| crystal | symmetry | case | theory | remark | result |
|---|---|---|---|---|---|
| L10 NiFe | P4/mmm | -3% uniaxial strain along [100] | TPSS | doubtful | energy relative to the unstrained cell 11.49 meV/atom |
| half-Heusler TiPtGe | F-43m | +0.8% biaxial strain in the (001) plane | mBEEF | - | energy relative to the unstrained cell 1.394 meV/atom; mean in-plane stress, positive in tension 1.745 GPa |
| trigonal MgHgS₂ | P3m1 | +2.25% axial strain along [11̄00] at fixed cross-section | r²SCAN | - | energy relative to the unstrained cell 3.176 meV/atom; uniaxial stress, positive in tension 1.841 GPa |
| tetragonal Pb₄S₂SeTe | P4mm | +1.5% [100] uniaxial strain | r²SCAN+SOC | - | energy relative to the unstrained cell 1.055 meV/atom; uniaxial stress, positive in tension 0.754 GPa |
| tetragonal Na₂HgO₂ | I4/mmm | -1% [100] uniaxial strain | PBEsol+D3 | - | energy relative to the unstrained cell 0.337 meV/atom; uniaxial stress, positive in tension -0.750 GPa |
| magnesium metasilicate post-perovskite | Cmcm | +2% axial strain along [010] at fixed cross-section | PBEsol | - | energy relative to the unstrained cell 3.753 meV/atom; uniaxial stress, positive in tension 7.854 GPa |
| ZnSnSb2 | I-42d | +1.5% biaxial strain in the (110) plane, other dimensions held | SevenNet-0+D3(BJ) (machine-learned potential) | - | energy relative to the unstrained cell 4.607 meV/atom; mean in-plane stress, positive in tension 1.525 GPa |
| cubic aluminum phosphide | - | biaxial ε∥ = -0.5%, (110) plane | GFN1-xTB (tight binding) | - | energy relative to the unstrained cell 0.449 meV/atom; mean in-plane stress, positive in tension -0.710 GPa |